Simulation summary

OH-terminated α-cristobalite SiO2(101) with 4.9 single Si-OH groups per nm², band of the Si-O stretch of O bonded to Hf and Si (mixed with the Hf-O stretch of O bonded to Hf and Si; one mode per cell) at the reacting site before the step O-HfCl3* + NH3 → O-HfCl2(NH2)* + HCl (earlier: HfCl4 binds at O-H and loses Cl as HCl), A_cell = 1.6 nm² by PBEsol (remark: not checked against measurements; rough, from few k-points) -> integrated IR absorption intensity per cell, summed over both in-plane polarisations 240 km/mol
clean Ge(001)-(2×1) surface, band of the antisymmetric deformation of SiH3 bonded to Si (2 modes per cell) at the reacting site after the step Si2H6(g) → Si2H5* + H* (at neighbouring atoms of two dimers in one row (bare Ge and bare Ge)), A_cell = 2.6 nm² by PBEsol (remark: not checked against measurements; the product may have lower forms) -> infrared band strength per cell for out-of-plane polarisation 49 km/mol
Si(100)-(2×1) with the dangling bond of each dimer atom saturated by H, band of the symmetric C-H stretch of CH3 bonded to O (2 modes per cell) at the reacting site after the step Si-H* + Si(nPr)(OMe)3 → Si-Si(nPr)(OMe)2* + MeOH, A_cell = 1.2 nm² by PBEsol (remark: not checked against measurements; the product may have lower forms) -> infrared band strength per cell for out-of-plane polarisation 33 km/mol
AlN(10-10), with one NH2 on each top Al and one H on each top N, band of the antisymmetric C-H stretch of CH3 bonded to N (the lower in wavenumber of 2 such; one mode per cell) at the reacting site after the step N-H* + Hf(NEtMe)4 → N-Hf(NEtMe)3* + HNEtMe, 0.9 nm² cell by r²SCAN+rVV10 (remark: not checked against measurements; noisy force constants; the product may have lower forms) -> infrared band strength per cell for out-of-plane polarisation 15 km/mol